Simulation summary

When iron replacing silicon in petedunnite (ZnCaSi2O6) [C2/c] (1 in every 8 substituted) is calculated with DFT-PBEsol, the net spin moment of the cell is 4 μB and the largest spin moment on one atom is 2.767 μB.

When the (010) surface plane of Rh2BaSi2 [P21/c] (film thickness 10.0 Å) is calculated with DFT-r2SCAN, the mean distance to the nearest neighbour is 2.494 Å, the distance between the film's outermost nuclei is 8.824 Å and the shortest distance between two atoms is 2.250 Å.

When neutral hydrogen in an interstitial position in Ti2Hf3Se9Te [P3m1] (supercell of 45 atoms) is calculated with optB88-vdW, the density of states within about 0.4 eV of the Fermi level is 0.299 states/eV per atom.

We ran DFT-r2SCAN on a neutral iron-site vacancy in FeNiNa2F7 weberite (supercell of 44 atoms) (remark: not the ground state) and found that its net spin moment of the cell is 20 μB and its largest spin moment on one atom is 4.250 μB.